[PET-OMat-S (machine-learned potential)] TiNiSi (F-43m) (remark: without LO-TO splitting): highest optical phonon frequency at Γ = 334 cm-1
[DFT-PBEsol] α-Ti (P63/mmc), at 3 GPa (remark: without LO-TO splitting): highest optical phonon frequency at Γ = 208 cm-1
[DFT-PBEsol] TiAl2 (Fm-3m) (remark: without LO-TO splitting): highest optical phonon frequency at Γ = 326 cm-1
[PET-OMAD-S (machine-learned potential)] LaLiSi (P6_3/mmc) (remark: without LO-TO splitting): highest optical phonon frequency at Γ = 407 cm-1